FePO4 in P-1, neutral O vacancy (site 1 of 4), 36-atom cell; PBE0; theoretical maximum gap around the Fermi energy 3.356 eV; theoretical E_gap (HOMO-LUMO) 3.356 eV; total spin magnetic moment of the cell 0.000 μB; max. atomic spin moment ms 4.113 μB